Calculated properties

H2 adsorbed on Ru(0001) precovered with 2.5 chd per nm², 1.59 nm² cell, chd: 1,3-cyclohexadiene; optB88-vdW//rev-vdW-DF2 (remark: the same calculation in rev-vdW-DF2 missed its lab check on clean surfaces; an adsorbed state may be short-lived; it may split as it lands; the clean surface's cell may differ in width); adsorption energy relative to that on the clean surface (positive = destabilized): 0.25 eV
MoCp(CO)2(NO) adsorbed on Mo(110) precovered with 11.4 O per nm², supercell area of 1.75 nm²; r²SCAN+rVV10//rev-vdW-DF2 (remark: the same calculation in rev-vdW-DF2 missed its lab check on clean surfaces; the layer rearranges into a higher form than its reference, and a lower one may exist; an adsorbed state may be short-lived; it may split as it lands; the layer has a lower arrangement that the search missed); adsorption energy relative to that on the clean surface (positive = destabilized): 3.19 eV